Calculated properties

Q: What does r²SCAN give for interstitial N at the coincidence interface of B20 CoSi(001) with Ru(0001) (most stable site, one solute atom per 0.96 nm², matched at 5:15 surface cells, rotated by 11.6°, Ru strained by 2.5% and -1.4%) (remark: an idealized interface, with no sites tried inside the Ru; the host has moments that may be an artifact; the interface was relaxed in a higher electronic state)?
A: The shortest N-Co distance from the solute is 1.88 Å, the shortest N-Ru distance from the solute is 1.92 Å, the shortest N-Si distance from the solute is 2.44 Å, the Bader charge of the N solute is -1.02 e and the volume of the Voronoi polyhedron around the N solute is 9.3 Å^3.

Q: What does r²SCAN-D4//ωB97X-D3(BJ) give for the gas-phase dissociation GaMe2(NC4H8) → GaMe2 + NC4H8 (ligand: pyrrolidino) (remark: not checked against measurements)?
A: The BDE at 0 K is 3.11 eV.

Q: What does r²SCAN on r²SCAN+rVV10 geometries give for an O atom (bonded to N, and to Ti of the surface) of intact adsorbed N2O on clean TiN(100) (θ = 0.86 nm⁻²) (remark: at best metastable, as a reacted form is lower)?
A: The Bader charge on O in the ground state is -0.67 e, the Bader charge of O with the core hole (hole charge included) is -0.45 e and the Bader electron gain ΔN of the adsorbate in response to core ionization (overestimates the transferred charge) is 0.64.

Q: What does r²SCAN give for LiCa2Ge3 in Pnnm (geometry optimized at the r²SCAN level, axis convention c < a < b)?
A: The G/A (ballistic) across (111) is 0.268 ×10¹⁵ S/m².

Task: estimate the ωB97X-D3(BJ) result for the pre-reaction complex for the gas-phase abstraction reaction MoOF4 + SiCl3 → MoOF3 + SiCl3F (doublet state).
Answer: entropy minus the summed entropies of the isolated reactants, all at 1 bar and 298 K -146.2 J/(mol K), additional inter-reactant Mo–Cl bond distance 2.99 Å, Mo-Cl Mayer bond order (extra bond between the reactants) 0.26, net Hirshfeld charge on the first reactant moiety -0.09 e and fragment spin population of reactant 1 0.02

Q: What does HSE06 on r²SCAN geometries give for an In atom (neighbours O at 2.07, 2.15, 2.16, 2.20 and 2.23 Å; nearest metal Zn at 3.23 Å; 4.2 Å from the defect) at interstitial H (charge 0; as H on metal; nearest metals Zn at 1.7 Å, In at 1.9 Å, In at 2.8 Å, Zn at 2.9 Å and Zn at 3.0 Å) in amorphous oxide with a metal composition of In:Ga:Zn = 3:1:2 (remark: a learned potential made the glass; the structure isn't a minimum in HSE06; this form is never the stable one in HSE06)?
A: The s-channel spin population in the atom's projector augmented-wave sphere is -0.005 electrons, the p-orbital spin population in the atom's PAW sphere is -0.003 electrons and the atomic d spin population ρd within the PAW radius is 0.002 electrons.

Q: What does LAK on r²SCAN geometries give for an O vacancy (charge +1; the missing O was bonded to 3 In; nearest metals In at 2.0 Å, In at 2.1 Å, In at 2.9 Å, In at 3.2 Å and In at 3.7 Å) in amorphous In-Zn oxide (In:Zn = 2:1) (remark: not checked against measurements; a learned potential made the glass; it may ionize in a larger cell; this form is never the stable one in HSE06)?
A: The standard deviation of the full EPR spectrum due to In, Ga and H hyperfine splittings is 418.9 mT, the RMS field spread σB of the whole In, Ga and H EPR hyperfine pattern about its center of gravity (largest single-nucleus contribution excluded) is 44.7 mT and the PR_spin (fraction of cell, ≈170 atoms) is 0.053.

Task: estimate the transition-state theory on rev-vdW-DF2//r²SCAN+rVV10 result for bis(ethylcyclopentadienyl)ruthenium adsorbed on a full inhibitor layer of butylphosphonic acid (bound by BuPO3H2 → PC4H10O3* + ½ H2; 5.7 per nm²) on bare Ru(0001) (1.57 nm² cell) (remark: not checked against measurements; the reference layer relaxed to a lower form; with estimated vibrations).
Answer: molecular desorption activation energy from the local Arrhenius slope at 250 °C 0.60 eV, log10 of the first-order rate constant for molecular desorption in s⁻¹ at 150 °C 11.1 and log10 of the first-order rate constant for molecular desorption in s⁻¹ at 250 °C 12.5

Q: What does r²SCAN + Landauer transport give for the Σ33 (714)[11-2] symmetric tilt grain boundary in fcc Al (remark: this method missed its lab check)?
A: The resistance–area product (RA) is 0.389 fΩ m², the mean electron reflection probability is 35.3 % and the Landauer G/A is 0.9074 ×10¹⁵ S/m².

Q: What does scalar-relativistic r²SCAN give for the lithium–nickel neutral-atom pair in isolation (most stable electronic state found within the spin-unrestricted approach)?
A: The number of spin-up minus spin-down electrons with the atoms 0.7 Å apart is 1, the number of spin-up minus spin-down electrons with the atoms 0.8 Å apart is 1, the number of spin-up minus spin-down electrons with the atoms 0.9 Å apart is 1, the number of spin-up minus spin-down electrons with the atoms 1 Å apart is 1, the number of spin-up minus spin-down electrons with the atoms 1.1 Å apart is 1 and the number of spin-up minus spin-down electrons with the atoms 1.2 Å apart is 1.

Task: estimate the HSE06 result for a P-for-Al substitution (P_{Al}) in sapphire (Al2O3) (most stable configuration of each charge state) (remark: the supercell may bias an open shell's anisotropy; it may have changed its form; not checked against measurements).
Answer: (0/-1) charge transition level above the VBM at -1% strain under uniaxial stress along [100] 6.162 eV and (0/-1) charge transition level above the VBM at +1% strain under uniaxial stress along [100] 5.948 eV

Task: estimate the ωB97M-V//ωB97X-D3(BJ) result for the gas-phase dissociation Ge(OMe)2⁺ (rearranged) → Ge(OMe)⁺ + OCH3 (remark: not checked against measurements).
Answer: energy of dissociation at 0 K 1.45 eV

Task: estimate the ωB97M-V//ωB97X-D3(BJ) result for gaseous Hf(OEt)2 (name: diethoxohafnium) (remark: not checked against measurements).
Answer: IP_vert 6.55 eV, adiabatic IP 6.21 eV, AEA 0.10 eV and E(neutral) − E(anion) at the anion's equilibrium geometry 0.31 eV

Task: estimate the r²SCAN-D4//ωB97X-D3(BJ) result for the gas-phase dissociative ionization e⁻ + SnH3(SiMe3) → SnH2(SiMe3) + H⁺ + 2 e⁻ (remark: not checked against measurements).
Answer: reaction threshold energy from thermochemistry at 0 K 16.61 eV

Q: What does ωB97M-V//r²SCAN+rVV10 give for atomic N adsorbed on hydroxylated β-Ga2O3(010), with 5.8 terminal OH and 5.8 bridging OH per nm² (θ = 0.73 nm⁻²) (remark: not checked against measurements; at best metastable, as a reacted form is lower in r2SCAN+rVV10; a bond of the surface opens)?
A: The E_ads (negative for stable adsorption) is -1.01 eV and the adsorption energy relative to ½ N2 is 4.00 eV.

Task: estimate the PBEsol result for wurtzite ZnO doped with 25% Ca on the cation sites (film orientation (0001), -1% biaxial strain, single quasi-random Zn36Ca12O48 supercell, mono-domain) (remark: not checked against measurements).
Answer: C11 167 GPa, C12 110 GPa, C13 100 GPa, C33 150 GPa and C44 30 GPa

Task: estimate the r²SCAN+rVV10//rev-vdW-DF2 result for SiCl3OC(CH3)(CHC(CH3)(O)) adsorbed on Si-terminated CoSi2(111) (remark: the same calculation in rev-vdW-DF2 missed its lab check on binding energies; a lower, chelated state may have been missed).
Answer: ΔG of adsorption at 200 °C and a pressure of 10 Pa, harmonic adsorbate model -0.04 eV, ΔG of adsorption at 300 °C and a pressure of 10 Pa, harmonic adsorbate model 0.28 eV and ΔG of adsorption at 400 °C and a pressure of 10 Pa, harmonic adsorbate model 0.59 eV

Task: estimate the r²SCAN result for a Zn atom (with a share of the trapped electrons; neighbours O at 1.99, 2.00 and 2.04 Å; nearest metal Zn at 2.35 Å; 2.98 Å from the defect) at an O vacancy holding one H (charge -1; as H on metal; the missing O was bonded to 1 In, 2 Ga and 1 Zn; nearest metals Ga at 1.9 Å, Ga at 2.2 Å, In at 2.3 Å, Ga at 2.9 Å and Zn at 3.0 Å) in underdense amorphous InGaZnO4 of density 4.75 g/cm³ (remark: not checked against measurements; a learned potential made the glass; metals trap two of the electrons, and in HSE06 such forms are almost never as stable as charge +1; without the cell's charged background, about 0.2 eV higher per unit of positive charge; with the core hole its sign may differ).
Answer: Zn 1s XPS binding energy shift (initial-state approximation) referenced to the mean of all Zn sites in the defect-free film 0.34 eV and initial-state Zn 1s core-level shift (CLS) from the same atom's binding energy in the pristine structure 0.05 eV

Q: What does rev-vdW-DF2 give for the reaction Mo(EtCp)* → Mo(cyclo[C(CH2CH2)CHCHCHCH])* + H* on Mo(110) (remark: this method missed its lab check)?
A: The activation barrier relative to the adsorbed reactant is 0.69 eV.

Task: estimate the r²SCAN+rVV10 result for monoclinic P21/c HfO2 with 6.25% cation-site In doping and 1.56% of O sites vacant for charge compensation (Hf30In2O63 SQS supercell, one configuration, matched to the polar phase's (111) plane at 0% biaxial strain, own lowest-energy orientation) (remark: not checked against measurements; the monoclinic phase is strongly distorted).
Answer: shortest lattice parameter of the pseudocubic cell 5.053 Å, length of the middle pseudocubic axis 5.166 Å and longest cell edge in the pseudocubic setting 5.389 Å

Task: estimate the HISS result for a single N-for-O substitution in an amorphous oxide with cation composition In:Ga:Zn = 10:1:1 (on a threefold O site with In neighbors at 2.09, 2.15 and 2.18 Å in the pristine host, Fermi energy at the conduction band edge, with respect to ½N2 and ½O2) (remark: a learned potential made the glass; not checked against measurements, and a related check on crystals missed; one site in one model).
Answer: E_form, charge state +1 5.76 eV and E_form, charge state -1 4.14 eV

Task: estimate the PBE0-D3(BJ)//ωB97X-D3(BJ) result for the gas-phase dissociative ionization e⁻ + SiCl2(NHtBu) → SiCl(NHtBu)⁺ + Cl + 2 e⁻ (remark: not checked against measurements).
Answer: reaction threshold energy from thermochemistry at 0 K 11.11 eV

Task: estimate the HSE06 result for a C-for-O substitution (C_{O}) in monoclinic HfO2 in P2_1/c (charge +3, spin 1/2, on the O site with 3 Hf at a mean 2.08 Å, about C1 symmetry, nucleus: O with 1 C at 1.38 Å and 2 Hf at 2.20 Å, 1.38 Å from the atom with the most spin).
Answer: p-orbital spin population in the atom's PAW sphere 0.078 electrons

Q: What does r²SCAN-D4//ωB97X-D3(BJ) give for the reactant complex for gas-phase abstraction from SiH4 by atomic oxygen to give SiH3 and OH (S = 1) (remark: not checked against measurements)?
A: The enthalpy relative to the separated reactants at 298 K is -2.0 kJ/mol.

Task: estimate the r²SCAN on HSE06 geometries result for Te on Si's site next to a vacancy of Si in diamond cubic Si in Fd-3m (charge +1, spin 1/2, about Cs symmetry, nucleus: Si with 4 Si at 2.35 to 2.36 Å, 5.9 Å from the atom with the most spin).
Answer: spin-up minus spin-down electron count in the atom's Voronoi cell 0.015 electrons

Task: estimate the PBEsol result for the C11b WSi2 (3 3 10)[1-10] symmetric tilt grain boundary (remark: not checked against measurements).
Answer: σGB (grain boundary energy) 2.244 J/m²

Q: What does transition-state theory on rev-vdW-DF2//r²SCAN+rVV10 give for butyltrihydroxysilane adsorbed on methyl-terminated amorphous SiO2 with residual OH (2.8 Si-CH3 and 1.4 OH per nm²), a model of SiOCH (cell footprint 1.45 nm², gas pressure set to 10 Pa) (remark: not checked against measurements; one patch of a glass that a learned potential made; the slab may have a lower form)?
A: The log10 of the fractional coverage of physisorbed or chemisorbed intact molecules in equilibrium with the gas at 250 °C, not counting reactions is -6.4.

Task: estimate the r²SCAN+rVV10 result for antipolar orthorhombic (Pbca) ZrO2 with La on 12.5% of the cation sites and compensating vacancies on 3.12% of the O sites, with the dopants filling adjacent cation planes in turn, normal to the polar phase's b axis (fully relaxed Zr28La4O62 supercell).
Answer: cell volume per cation 35.02 Å^3

Q: What does r²SCAN+rVV10 give for lone Cu atom on a substrate-free h-BN monolayer having a divacancy (adatom at its adsorption site, supercell with 70 sheet atoms)?
A: The highest occupied level relative to vacuum on the atom side is -5.85 eV and the LUMO level, with the atom-side vacuum level as zero is -4.94 eV.

Q: What does optB88-vdW//rev-vdW-DF2 give for SiBrI(ads) → SiBr(ads) + I(ads) on Si-terminated TaSi2(10-12) (remark: the same calculation in rev-vdW-DF2 missed its lab check)?
A: The activation barrier relative to the adsorbed reactant is 0.03 eV.

Task: estimate the optB88-vdW//rev-vdW-DF2 result for AlB2-type TaB2 (remark: not checked against measurements).
Answer: heat of formation at 298 K from harmonic phonons -0.608 eV/atom

Task: estimate the PBEsol (partly with r²SCAN force constants) + T-matrix and Boltzmann transport result for an Er-for-Mg substitution (Er_{Mg}) in periclase (MgO) (q = +1, n_def = 1 × 10²⁰ cm⁻³, no scattering by free carriers) (remark: the same calculation in r2SCAN missed its lab check on dopants that give free carriers).
Answer: average phonon-defect scattering rate at 2 THz due to the mass difference only 7.9 ns⁻¹, average phonon-defect scattering rate at 3 THz due to the mass difference only 270 ns⁻¹, average phonon-defect scattering rate at 4 THz due to the mass difference only 240 ns⁻¹, average phonon-defect scattering rate at 6 THz due to the mass difference only 48 ns⁻¹, average phonon-defect scattering rate at 8 THz due to the mass difference only 25 ns⁻¹ and average phonon-defect scattering rate at 12 THz due to the mass difference only 20 ns⁻¹